According to r2SCAN+rVV10, an isolated slab with 8 metal-atom layers built from bulk ferroelectric Pca21 ZrO$_{2}$ in the (001) orientation (P along c, adsorption of 1 OH⁻ on the P+ surface and 1 H⁺ on the P− surface per 27 Å²) (remark: not checked against measurements) has a surface energy (mean of both faces, relative to the crystal and free H2O at 0 K) of 1.42 J/m², an energy relative to the bulk monoclinic (P21/c) phase and free H2O at 0 K of 329.9 meV per cation and an energy of the crystal that it was cut from relative to the bulk monoclinic (P21/c) phase of 34.8 meV per cation.
At the r2SCAN on r2SCAN+rVV10 geometries level, an m-HfO$_{2}$ (010) slab in vacuum (P21/c, 6 cation layers) (clean surface) (remark: not checked against measurements) shows a surface energy (mean of both faces) of 1.56 J/m², an energy relative to the bulk monoclinic (P21/c) phase of 428.5 meV per cation and a magnitude of the difference between its faces' vacuum levels of 0.00 eV.
At the PBEsol on r2SCAN+rVV10 geometries level, a free-standing (011) film of 8 cation layers cut from monoclinic (P21/c) Hf0.5Zr0.5O2 (Hf and Zr in alternate planes, at +3% biaxial strain, bare) (remark: not checked against measurements) shows a surface energy (mean of both faces, relative to the equally strained crystal) of 1.43 J/m², an energy relative to the bulk monoclinic (P21/c) phase without strain of 503.7 meV per cation, an energy of the equally strained crystal that it was cut from relative to the bulk monoclinic (P21/c) phase without strain of 58.2 meV per cation and a magnitude of the difference between its faces' vacuum levels of 0.07 eV.